First-principles data

- CaMgAl2Si2N6 [Pc], (010) surface: r2SCAN surface energy 3.21 J/m²
- rhombohedral AgCuSc₂O₄ (101̄4) [R3̄m]: r2SCAN+rVV10 surface energy 1.02 J/m²
- Pb2AcIClF5 [C2], (131) surface: r2SCAN+rVV10 surface energy 0.54 J/m²
- monoclinic Sr₃IrO₆ (111) [P2₁/c]: r2SCAN surface energy 1.09 J/m²
- rhombohedral Lu₆WO₁₂ (0001) [R3̄]: r2SCAN surface energy 0.94 J/m²
- Li2CdSiTe4 [C2/m], (110) surface: r2SCAN+rVV10 surface energy 0.18 J/m²
- tetragonal Na₁₄Li (001) [I4/m]: r2SCAN surface energy 0.23 J/m²
- triclinic Cs₄Bi₂O₅ (100) [P1̄]: r2SCAN+rVV10 surface energy 0.31 J/m²
- orthorhombic RuIr₃O₈ (001) [Immm]: r2SCAN surface energy 1.65 J/m²
- monoclinic Nb₃Cd (001) [C2/m]: r2SCAN surface energy 0.72 J/m²
- hexagonal Ga₂Nb₅N₄ (0001) [P6̄m2]: r2SCAN surface energy 1.57 J/m²
- tetragonal CaPaSb₂ (101) [I4₁/amd]: r2SCAN surface energy 0.73 J/m²